compound  case  theory  remark  result
decomposition of HCOOH* into HCOO* and H* over Ir(211) with MeCp preadsorbed at 1.6 × 10¹⁴ cm⁻²  1.82 nm² surface supercell  rev-vdW-DF2  this method missed its lab check on clean surfaces' barriers; any barrier to entering the layer is left out  energy of the activated complex relative to the reactant in the gas phase -0.91 eV
hydroxylated wurtzite ZnO(0001), with 5.6 bridging OH per nm²  recoil ejection of OH from the surface, kick along the outward normal to the group OH as a whole, which has 3 O-Zn bonds to the surface and whose O lies 0.96 Å below the highest atom, 1.08 nm² cell at 0 K  DFT (r2SCAN)  -  pre-kick mean O-Zn bond length to the surface 2.17 Å; pre-kick O-H bond length in the group 0.96 Å; sum of Bader charges over the group's atoms prior to recoil -0.70 e; atoms-in-molecules (AIM) charge on the kicked O before the impulse -1.32 e; mean Bader charge on the bonded Zn neighbors before the kick 1.31 e